DFT results

At the r2SCAN meta-GGA level, the (10-11) surface of Mg2Fe6Ni6As7 (P-6) shows a surface energy of 1.1 J/m².
At the r2SCAN meta-GGA level, the (0001) surface of CrAl3O6 (R-3) shows a surface energy of 1.7 J/m².